DFT results

## C [Fd-3m, no. 227], Ag(C), N↑ − N↓ equivalent to 2 μB at q = -1 and 1 μB at q = -2
HISS results
remark: the spin is unsure; such values missed their lab check
energy released on relaxing charge state -1 from the equilibrium geometry of charge state -2 to its own: 0.13 eV
mean number of phonons emitted (Huang–Rhys factor) on relaxing in charge state -1 from the charge -2 geometry: 3.4
ħω_eff, charge state q = -1, along the -1/-2 configuration coordinate: 39 meV
energy released on relaxing charge state -2 from the equilibrium geometry of charge state -1 to its own: 0.13 eV
mean number of phonons emitted (Huang–Rhys factor) on relaxing in charge state -2 from the charge -1 geometry: 3.2
ħω_eff, charge state q = -2, along the -1/-2 configuration coordinate: 40 meV